Computed values

reorganized amorphous Al₂O₃ surface with OH termination after HF adsorption to a coverage of 3.6 nm⁻², 1.11 nm² supercell by r2SCAN+rVV10 (remark: a rebuilt layer, which a real surface needn't reach; one patch of a glass that a learned potential made) → HOMO level of the slab's upper half relative to vacuum -7.18 eV, conduction band edge of the slab's upper half on the absolute (vacuum) scale -2.37 eV
(001) surface of anatase TiO₂, initially bare, after O→S exchange of 3.1 per square nanometre, 1.28 nm² supercell by HSE06//r2SCAN+rVV10 (remark: the starting surface has a lower form) → HOMO level of the slab's upper half relative to vacuum -6.82 eV, conduction band edge of the slab's upper half on the absolute (vacuum) scale -5.26 eV
GaN(0001), with three F for every four top Ga atoms, after replacing 1.9 N per nm² by 3 F each, 1.05 nm² cell by r2SCAN+rVV10 (remark: the polar slab has an unscreened field) → HOMO level of the slab's upper half relative to vacuum -8.14 eV, conduction band edge of the slab's upper half on the absolute (vacuum) scale -5.60 eV
N adsorbed on clean Si(100)-p(2×2) with tilted dimers, 10.2 atoms/nm², 1.18 nm² supercell by HSE06//r2SCAN+rVV10 (remark: a rebuilt layer, which a real surface needn't reach; r2SCAN+rVV10 missed its lab check on level shifts) → HOMO level of the slab's upper half relative to vacuum -5.01 eV, conduction band edge of the slab's upper half on the absolute (vacuum) scale -4.02 eV
Ge(111) terminated with 1 ML Cl (one per top Ge atom) and carrying an extra 1.6 Cl/nm², 1.25 nm² supercell by HSE06//r2SCAN+rVV10 (remark: a rebuilt layer, which a real surface needn't reach; r2SCAN+rVV10 missed its lab check on level shifts) → HOMO level of the slab's upper half relative to vacuum -6.52 eV, conduction band edge of the slab's upper half on the absolute (vacuum) scale -5.53 eV
a rearranged form of bare β-Si3N4(0001), after adsorbing 2.7 Cl per nm², 1.50 nm² cell by r2SCAN+rVV10 (remark: a rebuilt layer, which a real surface needn't reach) → HOMO level of the slab's upper half relative to vacuum -5.52 eV, conduction band edge of the slab's upper half on the absolute (vacuum) scale -3.90 eV